{"formula": "InGaZnO4 (amorphous, low density, 5.24 g/cm³)", "case": "O atom (bonded to 1 In and 2 Ga at 1.84 to 2.13 Å), defect-free quenched configuration #3", "xc": "r²SCAN with semicore states", "remark": "such values missed their lab check; a learned potential made the glass", "quadrupole coupling C_Q of ¹⁷O [MHz]": 4.80}
{"formula": "amorphous multicomponent oxide with In, Ga and Zn cations in a mole ratio of 4:2:3", "case": "O atom (bonded to 3 In; 2.82 Å from the defect) at an O vacancy holding one H (charge +1; as H on metal; the missing O was bonded to 2 In and 1 Ga; nearest metals Ga at 1.6 Å, In at 2.1 Å, In at 2.9 Å, In at 3.1 Å and Ga at 3.2 Å)", "xc": "r2SCAN", "remark": "such values missed their lab check; a learned potential made the glass", "quadrupole coupling C_Q of ¹⁷O [MHz]": 4.51, "field-gradient asymmetry η": 0.39}